Simulation summary

crystal & case & functional & remark & result \\
\hline
2H-AlN & (Li_Al + Mg_Al) complex, charge -1, spin 1, about Cs symmetry, nucleus: Al with 4 N at 1.87 to 1.91 Å, 5.0 Å from the atom with the most spin & DD-PBE0 on HSE06 geometries & - & e²qQ/h of ²⁷Al 5.61 MHz; atomic spin population (Voronoi partitioning) 0.000 electrons \\
corundum (Al₂O₃) & Cd_Al, charge +1, spin 1, about C3 symmetry, nucleus: Al with 6 O at 1.84 to 2.01 Å, 2.01 Å from the atom with the most spin & HSE06 & - & e²qQ/h of ²⁷Al 4.78 MHz; quadrupolar asymmetry parameter ηQ 0.00; atomic spin population (Voronoi partitioning) -0.007 electrons; s-orbital spin population in the atom's PAW sphere -0.001 electrons; p-orbital spin population in the atom's PAW sphere -0.003 electrons; d contribution to the site's PAW-sphere spin magnetisation -0.002 electrons \\
low quartz (SiO₂) & (Al_Si + Sn_Si) complex, charge +1, spin 1, about C1 symmetry, nucleus: Al with 4 O at 1.67 to 1.81 Å, part of the defect, 1.81 Å from the atom with the most spin & PBEsol on HSE06 geometries & HSE06, which gave the structure, may spread the hole too far & e²qQ/h of ²⁷Al -12.9 MHz; atomic spin population (Voronoi partitioning) -0.014 electrons \\